DFT results

When an Ir-for-In substitution in cubic indium phosphide [F4̄3m] is calculated with r2SCAN+rVV10, the distance from the Ir atom to its nearest neighbour, P (charge -1) is 2.28 Å and the displacement of the Ir atom from the lattice site (charge -1) is 0.12 Å.